Computed values

## TiCo4Al5 in P4/mmm, no. 123
r²SCAN results
average Bader charge of Ti: 0.74 e
average Bader charge of Co: -2.13 e
average Bader charge of Al: 1.56 e